Simulation summary

[HSE06-D3(BJ)//r2SCAN+rVV10] otherwise clean AlN(11-20), reaction H2O(g) + H* → OH* + H2(g) (exchange with a surface group; the molecule's H atom bonds to the surface group's H atom, and the rest of the molecule stays on the surface) at a surface Al atom, 1.07 nm² cell (remark: its k-points omit Γ, so the gap may be too wide): calculated gap of the thin slab with its surface states (before the step) = 4.17 eV, highest occupied level of the slab (before the step, relative to vacuum) = -6.23 eV, lowest unoccupied level of the slab (before the step, relative to vacuum) = -2.06 eV, calculated gap of the thin slab with its surface states (after the step, with any gaseous product gone) = 3.65 eV, highest occupied level of the slab (after the step, with any gaseous product gone, relative to vacuum) = -6.19 eV, lowest unoccupied level of the slab (after the step, with any gaseous product gone, relative to vacuum) = -2.53 eV
[HSE06-D3(BJ)//r2SCAN+rVV10] bare GaN(10-10), etch step *GaCl2 + Cl2(g) → *GaCl2-Cl + Cl (on 1 N), where Cl is shared with Ga (Cl2 splitting its Cl-Cl bond; once the site has reacted with 2 Cl2), 0.99 nm² cell (remark: the reference surface relaxed to a lower form; the saddle covers only a later part of the step; the site starts with other ligands than the equation's): calculated gap of the thin slab with its surface states (at the transition state) = 2.27 eV
[HSE06-D3(BJ)//r2SCAN+rVV10] H-terminated Ge(110) (one H per surface Ge atom), etch step (*Ge)(*GeH)2Ge(OCH3) + HCl(g) → (*Ge)(*GeH)GeCl(OCH3) + *GeH2 (HCl breaking the Ge-Ge chain bond), 1.36 nm² cell (remark: its k-points omit Γ, so the gap may be too wide): calculated gap of the thin slab with its surface states (before the step) = 2.48 eV, highest occupied level of the slab (before the step, relative to vacuum) = -5.02 eV, lowest unoccupied level of the slab (before the step, relative to vacuum) = -2.54 eV, calculated gap of the thin slab with its surface states (at the transition state) = 2.12 eV, calculated gap of the thin slab with its surface states (with the products adsorbed) = 2.30 eV
[HSE06-D3(BJ)//r2SCAN+rVV10] α-cristobalite SiO2(101) with 4.9 single silanols per nm², reaction O-Ga(NMe2)2* + NH3 → O-Ga(NH2)(NMe2)* + HNMe2 (co-reactant's ligand exchange; following O-H* + Ga(NMe2)3 → O-Ga(NMe2)2* + HNMe2; the grafted Ga is bonded to one O and one OH of the surface), 1.63 nm² cell (remark: the saddle covers only a later part of the step): calculated gap of the thin slab with its surface states (at the transition state) = 4.70 eV
[HSE06-D3(BJ)//r2SCAN+rVV10] amorphous Si3N4 surface terminated with 4.3 NH2 and 4.3 NH per nm², etch step (*N)3Si(OH) + H2O(g) + H2O(g) → (*N)2Si(OH)2 + *NH + H2O(g) (H2O breaking the Si-N back bond, with a second H2O as the proton's relay), at the Si that starts bonded to O at 1.65, N at 1.73, N at 1.78 and N at 1.79 Å, whose 1.78 Å bond breaks, 1.16 nm² cell (remark: its edge-sharing tetrahedra may be unusually reactive; one patch of a glass that a learned potential made; one site of one small amorphous model; the surface is metastable, as it has a lower form): calculated gap of the thin slab with its surface states (after the step, with any gaseous product gone) = 4.62 eV, highest occupied level of the slab (after the step, with any gaseous product gone, relative to vacuum) = -5.79 eV, lowest unoccupied level of the slab (after the step, with any gaseous product gone, relative to vacuum) = -1.17 eV
[r2SCAN+rVV10] hydroxylated α-phase Al2O3(0001) at 15.3 bridging OH per nm², reaction O-H* + Sn(OMe)4 → O-Sn(OMe)3* + MeOH (first ligand exchange), 1.37 nm² cell: calculated gap of the thin slab with its surface states (before the step) = 4.97 eV, calculated gap of the thin slab with its surface states (at the transition state) = 4.22 eV, calculated gap of the thin slab with its surface states (after the step, with any gaseous product gone) = 5.09 eV
[r2SCAN+rVV10] unpassivated GaAs(110) surface, etch step *AsH2 + *AsH → *As + AsH3(g) (AsH3 forming from AsH2 and a neighbouring AsH; once the site has reacted with 3 HBr), 1.35 nm² cell (remark: its k-points omit Γ, so the gap may be too wide): calculated gap of the thin slab with its surface states (at the transition state) = 1.71 eV